{"formula": "PrFe₂Si₂", "sg": "#139", "xc": "DFT-r2SCAN", "Curie temperature (Tc) without the contribution of 4f moments [K]": 824, "molecular-field ordering temperature without the contribution of the 4f moments [K]": 1370, "Curie-Weiss temperature ΘCW (4f moments not included) [K]": 1370, "bandwidth of the spin-wave dispersion [meV]": 620}
{"formula": "YAg₂CuF₈", "sg": "#2", "xc": "DFT-HSE06", "computed bandgap energy [eV]": 0.00}
{"formula": "Sr₂PaNpO₆", "sg": "#14", "xc": "r2SCAN+U", "distance between the nearest protactinium and oxygen atoms [Å]": 2.17, "distance between the nearest neptunium and oxygen atoms [Å]": 2.36, "distance between the nearest strontium and oxygen atoms [Å]": 2.50}
{"formula": "Cd₂PtO₄", "sg": "#55", "xc": "r2SCAN shifted to the HSE06 gap", "long-wavelength refractive index": 2.37, "electronic dielectric constant": 5.62, "real refractive index (589 nm)": 2.49, "static electronic birefringence": 0.108, "optical birefringence at 589 nm": 0.120, "photon energy at which the direct absorption coefficient reaches 1 μm⁻¹ [eV]": 3.29}
{"formula": "K2NiF4-type Rb₂NiF₄", "xc": "r2SCAN+U", "band gap pressure coefficient [meV/GPa]": 27.3, "computed derivative of the band gap with respect to ln V [eV]": -1.31, "computed slope of the minimum direct gap vs. ln(V/V0) [eV]": -1.39, "fractional change in magnetic moment per fractional change in volume": 0.01, "bulk modulus −V(∂P/∂V) [GPa]": 48.1}
{"formula": "Ti₄AuAlN₂", "sg": "#187", "xc": "DFT-r2SCAN", "Ti 3d electron count per atom (filled states)": 2.7, "EF-referenced center of mass of the occupied Ti 3d partial DOS [eV]": -2.51, "Au 5d electron count per atom (filled states)": 9.6, "EF-referenced center of mass of the occupied Au 5d partial DOS [eV]": -4.97, "Al 3p electron count per atom (filled states)": 2.4, "EF-referenced center of mass of the occupied Al 3p partial DOS [eV]": -2.87}
{"formula": "HfZr₂PtAu₂Al₃", "sg": "#38", "xc": "DFT-r2SCAN", "enthalpy of formation [eV per atom]": -0.87}
{"formula": "TlCuCr₄Se₈", "sg": "#216", "xc": "DFT-HSE06", "computed bandgap energy [eV]": 0.00}
{"formula": "Zr₂NiGe", "sg": "#11", "xc": "DFT-r2SCAN", "volume-specific absorption cross-section σ_abs/V of a small sphere in H₂O (400–700 nm) [μm²/μm³]": 17, "volume-specific absorption cross-section σ_abs/V of a small sphere in H₂O (700–1350 nm) [μm²/μm³]": 6.6}
{"formula": "Pb₃TeSe₂", "sg": "#15", "xc": "r2SCAN+rVV10", "enthalpy of formation [eV per atom]": -0.59}
{"formula": "Cs₂Hg₅", "sg": "#12", "xc": "DFT-r2SCAN", "Cs 5p electron count per atom (filled states)": 6.0, "EF-referenced center of mass of the occupied Cs 5p partial DOS [eV]": -10.36, "Hg 5d electron count per atom (filled states)": 10, "EF-referenced center of mass of the occupied Hg 5d partial DOS [eV]": -7.56}
{"formula": "NiSe2O5", "sg": "C2/c", "xc": "r2SCAN+U", "mean Ni spin magnetic moment including the spin polarization it induces [μ_B]": 2}